Simulation summary

RbTl3Cr2Cl9 (space group P-3m1) by r2SCAN+U+rVV10 → mean electron mass 1.20 electron masses
ZnGe(PO4)2 (space group C2/m) by r²SCAN → mean electron mass 0.45 electron masses
Ba2LaAg5O6 (space group C2/m) by r²SCAN → mean electron mass 0.89 electron masses
Ce2HS2F (space group P-6m2) by r²SCAN → mean electron mass 2.70 electron masses